Simulation summary

We ran optB86b-vdW on AlGaNP (P1) (remark: doubtful: it includes the strain energy of another functional's geometry) and found that its enthalpy of mixing ΔH_mix from the R3m end members Al2NP and Ga2NP is -19.28 meV per atom.